DFT results

Compound, Space group, Case, Functional, Remark, Result
CsCuF3, I4/mcm, -, DFT-r2SCAN, -, average DOS within approximately ±0.4 eV of the Fermi level 0.224 states/eV per atom; polycrystalline shear modulus in the Voigt-Reuss-Hill approximation 18.89 GPa; VRH-averaged elastic modulus E 48.22 GPa; elastic constant C11 49.76 GPa; elastic constant C12 11.48 GPa; elastic constant C13 28.53 GPa
Zr2NbMo3N6, P312, "Sn substituting for Zr (site 1 of 2), 1 in 6", MS0, doubtful: it includes the strain energy of another functional's geometry, ΔE_sub 5.67 eV
Co2CuSi2, P4/mbm, "tin incorporated on the silicon sublattice (SnSi), 1 of 12 replaced", DFT-HSE06, -, average DOS within approximately ±0.4 eV of the Fermi level 0.220 states/eV per atom
YAuIn, P31m, -, sX-LDA, -, average DOS within approximately ±0.4 eV of the Fermi level 0.413 states/eV per atom
Zr2PbC, P63/mmc, -, vdW-DF, -, average DOS within approximately ±0.2 eV of the Fermi level 0.428 states/eV per atom
Co5CuAl6, Cmmm, -, SevenNet-l3i5 (machine-learned potential), -, softest optical mode frequency at q = 0 (negative if unstable) 92.26 1/cm
Ti4AuC2As, P-6m2, "neutral arsenic-on-gold antisite defect (AsAu), supercell size: 32 atoms", DFT-HSE06, -, average DOS within approximately ±0.4 eV of the Fermi level 0.475 states/eV per atom
Nb2Ru, I4/mmm, -, MACE-MPA-0 (machine-learned potential), -, formation energy from the elements -0.17 eV/atom